tetragonal MnRuRh$_{4}$ (space group P4/mmm) by r2SCAN + SOC -> magnetic anisotropy constant 0.44 MJ/m³, magnetic anisotropy energy 0.22 meV per magnetic atom